With HSE06, we obtain for CdN2Zr (space group I4_1/amd) ([001] axis strained uniaxially by +1%) an average volume per atom of 12.9 Å³/atom.
Calculations on CrO4Sc (space group I4_1/amd) (initial symmetry I41/amd) with HSE06 yield a magnetic moment per atom of 0.17 μB/atom.
With HSE06, we obtain for ordered CdSe0.125Te0.875 (space group Pmm2) (in the unit cell of Hg8SeTe7) a computed VBM–CBM gap of 1.39 eV.
With PET-OMat-S (machine-learned potential), we obtain for Ga3Ir2Mg2 (space group C2/m) (+2.4% (001) biaxial strain) an average volume per atom of 17.8 Å³/atom.
Calculations on cubic double perovskite AlO6Sr2Ta ([110] axis strained uniaxially by -2%) with r²SCAN yield an average volume per atom of 11.7 Å³/atom.
Calculations on MoRe2Te6 (space group C2/m) with optB88-vdW yield a density of states within about 0.2 eV of the Fermi energy of 0.642 states/eV per atom.
Calculations on Al5Mn4Ni (space group P4/mmm) (-1% (100) biaxial strain) with PBEsol+DMFT yield a largest paramagnetic-state d-shell local moment at long times of 2.461 μB and a maximum equal-time d-shell moment of 2.899 μB.
Calculations on AsGeLa4Te2 (space group P2/m) with GGA-PBEsol yield a computed VBM–CBM gap of 0.00 eV.
With HSE06+D3, we obtain for O2S (space group Aea2) (uniaxially strained by +2% along [010], zero transverse strain) a ⟨dNN⟩ of 1.423 angstrom, a shortest S–neighbor distance in the first coordination shell of 1.423 angstrom and a maximum first-shell S–neighbour separation r_max of 1.423 angstrom.
With PET-OMat-S (machine-learned potential), we obtain for AlBa2Ir (space group R3m) a C11 of 52.45 GPa, a C12 of 26.20 GPa, a C13 of -1.34 GPa, a C33 of -1.53 GPa and a C44 of -0.41 GPa.
Calculations on Ca4Zn2N2AsP (space group Pm) with MACE-MPA-0+D3(BJ) (machine-learned potential) yield an average volume per atom of 18.3 Å³/atom.
With r²SCAN, we obtain for Zr2FeCo2 (space group Immm) a density of states within about 0.2 eV of the Fermi energy of 0.851 states/eV per atom, a near-EF spin polarization of -14.33 % and a highest spin moment of any atom of 2.587 μB.